Simulation summary

With r²SCAN, we obtain for Ta solute at the Σ5(310)[001] STGB in fcc Cu (substituting for Cu 1.1 Å from the boundary plane, one solute atom per 0.81 nm²) (remark: this method missed its lab check) a dopant or impurity segregation energy, bulk Cu substitutional site as zero (negative if trapped) of 0.12 eV.